{"formula": "K2InAlTe4", "sg": "I-42m", "xc": "r2SCAN+rVV10", "change of the mean refractive index with pressure [10⁻³ per GPa]": 54.19, "largest stress-optic coefficient [per TPa]": 39.75, "largest acousto-optic figure of merit for longitudinal sound [10⁻¹⁵ s³/kg]": 92.09, "largest Brillouin figure n⁷p²/ρv [10⁻⁹ m² s/kg]": 1735}
{"formula": "trigonal caesium hafnium chloride", "sg": "P3̄m1, no. 164", "xc": "Boltzmann equation in r2SCAN", "mean width of the phonons, as a share of their frequency, at 300 K by the Boltzmann equation in r2SCAN [%]": 8.6}
{"formula": "cubic NbIrSb (niobium iridium antimonide)", "sg": "F4̄3m, no. 216", "xc": "DFT (r2SCAN)", "largest atomic moment [μB]": 0.69, "magnetisation [T]": 0.19, "size of the spin polarisation at Fermi level [%]": 85, "lead of parallel spins over the best other order [meV per magnetic atom]": 22}
{"formula": "hexagonal HgCs₃AsS", "sg": "P6₃mc, no. 186", "xc": "hybrid DFT (HSE06)", "theoretical least direct gap [eV]": 2.13, "theoretical band gap with spin-orbit coupling [eV]": 1.81}
{"formula": "orthorhombic MoKO₃F", "sg": "Pnma, no. 62", "xc": "DFT (PBEsol)", "net moment [μB/atom]": 0.00}
{"formula": "monoclinic ReAuP₄ (rhenium gold phosphide)", "sg": "C2/m, no. 12", "xc": "DFT (r2SCAN)", "density [g/cm³]": 7.91, "energy above competing phases [meV/atom]": 191, "cohesive energy [eV/atom]": 4.23, "states at Fermi level [per eV per atom]": 0.33}
{"formula": "cubic Na-Cd compound Na₂Cd₁₁", "sg": "Pm3̄, no. 200", "xc": "DFT (r2SCAN)", "volume [Å³/atom]": 22.8}
{"formula": "PdGeO3", "sg": "Pmma", "xc": "DFT (r2SCAN)", "density [g/cm³]": 5.81, "energy above competing phases [meV/atom]": 148, "cohesive energy [eV/atom]": 4.48}
{"formula": "rhombohedral As₃Se₄I", "sg": "R3m, no. 160", "case": "gap: HSE06, wavelength: 589, thickness: 100", "xc": "PBE+D3 with independent particles and HSE06's gap, at 589 nm", "refractive index at 589 nm": 6.53, "birefringence at 589 nm": 0.624}
{"formula": "cubic Y₃CSb", "sg": "Pm3̄m, no. 221", "xc": "DFT (r2SCAN)", "share of sunlight that a flat surface absorbs [%]": 52, "plasmonic quality −ε1/ε2 at 633 nm": 0.27, "reflectance at 633 nm [%]": 43, "contrast of the reflectance between polarisations at 633 nm [points]": 0, "ratio of the second-greatest to the greatest of the three principal plasma energies": 1}
{"formula": "rhombohedral sodium metatantalate", "sg": "R3c, no. 161", "xc": "DFT (r2SCAN)", "hydrostatic piezoelectric coefficient [pC/N]": 13.6, "least principal strain coefficient in a field along the polar axis [pC/N]": -5.7, "largest piezoelectric shear coefficient [pC/N]": 45.9, "largest coupling of a shear thickness vibration [%]": 15.6}
{"formula": "hexagonal Sc-Pd-Sn compound ScPdSn", "sg": "P6̄2c, no. 190", "case": "element: Sn", "xc": "r2SCAN, harmonic", "root-mean-square displacement of Sn along one axis at 298 K by r2SCAN [Å]": 0.086}